clean ruthenium (0001) surface, reaction Ru(tmm)(CO)3 → C7H5O3Ru* + H* (by C-H scission; Ru(tmm)(CO)3 = tricarbonyl(trimethylenemethane)ruthenium) at a full inhibitor layer of pyridine (bound by pyridine → pyridine*; 2.5 per nm²), 1.57 nm² cell; r2SCAN+rVV10 (remark: an unconfirmed saddle; the inhibitors move aside, over an unknown barrier); Bader charge of the reacting Ru atom at the transition state 0.13 e; Bader charge of the reacting C atom at the transition state -0.39 e; Bader charge of the reacting H atom at the transition state -0.04 e